We ran r2SCAN on tetragonal TaNb2P3 in I4/mmm and found that its density of states within about 0.2 eV of the Fermi energy is 0.736 states/eV per atom. We ran PBE on hexagonal IrNiGe in P6_3/mmc and found that its density of states within about 0.2 eV of the Fermi energy is 0.557 states/eV per atom. We ran PBEsol on InPb4Te5 in I4/mmm (-2% uniaxial strain along [100]) (remark: doubtful: the k-mesh, or the interpolation on it, may be too coarse) and found that its density of states within about 0.2 eV of the Fermi energy is 0.161 states/eV per atom. We ran rev-vdW-DF2 on triclinic AuO2F6 in P-1 (remark: doubtful: the average over energy may be far from the value at the Fermi level itself, and can even change the other way) and found that its density of states within about 0.2 eV of the Fermi energy is 0.997 states/eV per atom. We ran PBEsol on tetragonal RhPt in P4/mmm (under biaxial strain of +1.6% in the (110) plane, other dimensions fixed) and found that its density of states within about 0.2 eV of the Fermi energy is 1.821 states/eV per atom, its energy difference ΔE with respect to the unstrained lattice is 13.79 meV atom⁻¹ and its mean biaxial stress (tension positive) is 9.368 GPa. We ran r2SCAN on LiPt2Sn in P63/mmc (+0.75% biaxial strain in the (0001) plane) (remark: doubtful) and found that its density of states within about 0.2 eV of the Fermi energy is 0.360 states/eV per atom. We ran LDA on monoclinic Ir2Au2Ga3Al3 in Pm (under uniaxial strain of -1.6% in the [001] direction) and found that its density of states within about 0.2 eV of the Fermi energy is 0.211 states/eV per atom, its energy difference ΔE with respect to the unstrained lattice is 2.268 meV atom⁻¹ and its uniaxial tensile stress (negative in compression) is -2.826 GPa. We ran PBEsol on monoclinic PdAu4 in C2/m (-3% (010) biaxial strain) (remark: doubtful: the k-mesh, or the interpolation on it, may be too coarse) and found that its density of states within about 0.2 eV of the Fermi energy is 0.283 states/eV per atom. When rhombohedral LiWO2 in R-3m is calculated with PBEsol, the density of states within about 0.2 eV of the Fermi energy is 0.210 states/eV per atom and the ⟨v_F⟩ is 7.269 10⁵ m/s. We ran PBEsol on orthorhombic Ag6GaSb in Pmm2 ([100] axis strained by -2.25%, remaining dimensions unchanged) and found that its density of states within about 0.2 eV of the Fermi energy is 0.283 states/eV per atom, its energy difference ΔE with respect to the unstrained lattice is 4.183 meV atom⁻¹ and its uniaxial tensile stress (negative in compression) is -3.508 GPa. When Ni2AuSn in Fm-3m is calculated with PBEsol, the density of states within about 0.2 eV of the Fermi energy is 0.527 states/eV per atom, the ⟨v_F⟩ is 6.690 10⁵ m/s, the Voigt–Reuss–Hill shear modulus is 30.59 GPa, the aggregate Young's modulus Y (VRH) is 86.67 GPa, the C11 is 181.3 GPa and the C12 is 169.2 GPa. We ran PBE on GaBiO2Te in I4mm (on the lattice of ScBiO2Te) and found that its density of states within about 0.2 eV of the Fermi energy is 0.261 states/eV per atom. We ran PBEsol on rhombohedral BiRuO3 in R3c (+1% (0001) biaxial strain) and found that its density of states within about 0.2 eV of the Fermi energy is 0.621 states/eV per atom, its energy difference ΔE with respect to the unstrained lattice is 2.567 meV atom⁻¹ and its mean biaxial stress (tension positive) is 3.716 GPa. We ran PBE on calcite-type TiBO3 in R-3c and found that its density of states within about 0.2 eV of the Fermi energy is 0.618 states/eV per atom, its DOS spin polarization near E_F is 100 % and its maximum site-projected spin moment is 0.924 Bohr magnetons. When TaWTe4 in P-6m2 is calculated with SCAN, the density of states within about 0.2 eV of the Fermi energy is 0.510 states/eV per atom. We ran rev-vdW-DF2 on trigonal NbSnS2Se2 in P3m1 and found that its density of states within about 0.2 eV of the Fermi energy is 0.572 states/eV per atom.